When Sn(NMe2)4 adsorbed on hydroxylated wurtzite ZnO(10-10), with 3.0 terminal OH, 3.0 bridging OH and 3.0 H2O per nm² (coverage 0.75 per nm², reacted: SnC8H25N4 (with H from the surface, on O)) is calculated with ωB97M-V//r²SCAN+rVV10 (remark: not checked against measurements; other products may be lower), the reactive adsorption energy from the gas (negative if exothermic) is -1.44 eV.
When a surface O atom (bonded to 2 H and 2 La; donating an H bond to F, donating an H bond to O; 0.2 Å above the adsorbate-free surface's top heavy atom) beside the adsorbed product of the step O-H* + WF6 → O-WF5* + HF on (0001) face of hexagonal-phase La₂O₃ after hydroxylation, with OH at an areal density of 10.0 nm⁻² (adsorption density 0.83 nm⁻²) is calculated with r²SCAN on r²SCAN+rVV10 geometries (remark: one of several forms of this termination; the surface is metastable, as it has a lower form; the product may have lower forms; a little less sure, as it converged slowly), the Bader charge of O (with the core hole, counting its charge) is -0.85 e.
When the reaction O-H* + Sn(tBu)(NMe2)3 → O-Sn(tBu)(NMe2)2* + HNMe2 (first ligand exchange) on α-Al₂O₃(0001) hydroxylated to 15.3 bridging OH/nm² (periodic cell with a 1.37 nm² cross section) is calculated with r²SCAN+rVV10 (remark: this method missed its lab check on barriers; a lower path may exist), the activation barrier (from the adsorbed state) is 0.90 eV, the transition-state energy (relative to the separated reactants) is -0.27 eV and the reverse barrier (from the adsorbed products) is 0.00 eV.
When a C atom (in C2H5; bonded to 2 H and C, and to Si of the surface) of reacted ZnEt2 (split into C2H5Zn (on C and Si) and C2H5 (on Si)) on 4H-SiC (112̄0), clean (adsorption density 0.93 nm⁻²) is calculated with r²SCAN ΔSCF on r²SCAN+rVV10 geometries (remark: not checked against measurements; other products may be lower), the core-level C 1s binding-energy shift (relative to C bonded to 2 H, C and Zn in gaseous ZnEt2) is -0.45 eV, the initial-state part of the C 1s shift (relative to C bonded to 2 H, C and Zn in gaseous ZnEt2) is 1.00 eV and the final-state (screening) part of the C 1s shift (relative to C bonded to 2 H, C and Zn in gaseous ZnEt2) is -1.45 eV.
When aqueous oxidation of a corner Si(OH)-Si linkage in an H-terminated 10-atom Si cluster that represents the (111) surface, by H₂O₂ in the presence of HCl (stepwise oxidation mechanism, with 3 additional explicit waters, etchant as a preformed complex at 1 M) is calculated with ωB97M-V/SMD//B3LYP-D4 (remark: this method missed its lab check; the change with temperature is unreliable), the Gibbs energy barrier at 80 °C (largest rise from the reactants or any minimum reached first) is 124.4 kJ/mol and the log10 of the Eyring rate per bond in s⁻¹ (80 °C, 1 mol/L of preassociated etchant) is -5.5.
We ran PBEsol ΔSCF on r²SCAN+rVV10 geometries on a surface W atom (bonded to H and 10 W, and to Al of the adsorbate; level with the adsorbate-free surface's top heavy atom) beside the adsorbed product of the step AlHMe2 → AlMe2* + H* on bare W(110) (coverage 0.88 per nm²) (remark: its lab check passed, but had no case like this; the product may have lower forms) and found that its core-level W 4f7/2 binding energy (from the Fermi level, calibrated to one measured line) is 31.25 eV and its core-level W 4f7/2 binding-energy shift (relative to the substrate's own line) is -0.15 eV.
We ran r²SCAN+rVV10 on rev-vdW-DF2 geometries on an ordered monolayer of the amine C6H7N (R-NH2 → RNH2*, R = phenyl) on bare RuO2(110) (3.4 molecules per nm², 2 per cell) (remark: not checked against measurements; r2SCAN+rVV10's magnetism here may be an artefact; without spin, though the layer may be magnetic) and found that its reaction energy per molecule (from the uncoated surface and the gas, negative if favourable) is -2.20 eV.
When SiH₂Cl₂* → SiHCl₂* + H* on Cl-precovered, Si-terminated tetragonal WSi₂(112) (8.0 Cl/nm²) (simulation cell of 1.24 nm² in the surface plane) is calculated with r²SCAN+rVV10//rev-vdW-DF2 (remark: the same calculation in rev-vdW-DF2 missed its lab check on clean surfaces' barriers; the surface itself rearranges; the layer rearranges into a lower form than its reference; the layer has a lower arrangement that the search missed; counts from the reactant's rearranged layer; the top may be too high, as its layer is in a higher form than the reactant's; may include a further rebuilding of the surface), the activation barrier from the adsorbed reactant is 2.34 eV.
When zinc on the hafnium site near the interface of a-HfO₂ on a-InGaZn₄O₇ (layer: amorphous HfO₂, distance from interface 1: 5.9 Å, bonded atoms: 6 O) is calculated with r2SCAN (remark: one site in one model; includes a wider rearrangement of the stack; involves a charge at which the stack's own anions bond to each other; not converged with the cell's size; the same calculation in HSE06 missed its lab check), the transition level above valence band of amorphous InGaZn4O7 (0/-2) is 0.86 eV.
We ran RPBE on r²SCAN geometries on a knocked-on hafnium atom in HfO₂ (baddeleyite-type monoclinic phase, a < b < c, β = 99°, 7 O neighbours, 192 atoms at 0 K, PKA launched ≈3° from [1̄00], at 46° to the closest bond vector, impact parameter 0.9 Å to the O atom 3.4 Å along the path, one run with a 46.9 eV PKA) (remark: not checked against measurements) and found that its energy stored in the relaxed damage is 11.78 eV.
When polar o-HfO₂ with 6.25% of the cations replaced by Sr and 3.12% of the O sites left vacant as compensation (biaxially strained (+2%) (111) film, single Hf₃₀Sr₂O₆₂ SQS, coherent polarization reversal by exchange of the polar and nonpolar spacer layers) is calculated with HSE06 on r²SCAN+rVV10 geometries (remark: the polar phase is strongly distorted), the calculated band gap (at the transition state) is 5.67 eV.
When Ni migration by the vacancy mechanism in Ta2AlC (P63/mmc) (on Al's site, paired with a vacancy of Al) is calculated with optB86b-vdW on r²SCAN geometries (remark: not checked against measurements; a lower path may be missing; activation energies built on it missed their lab check), the migration barrier (within the (001) plane) is 0.65 eV and the top of the highest hop in which the guest moves (above the lowest guest-vacancy pair) is 0.60 eV.